DFT results

ωB97M-V/SMD//B3LYP-D4 with no outer waters predicts that aqueous-phase [GeCl3]− (trigonal pyramidal, spin multiplicity 1) has an intrinsic atomic orbital charge on Ge of 0.51 e and a mean intrinsic atomic orbital charge per Cl ligand of -0.50 e.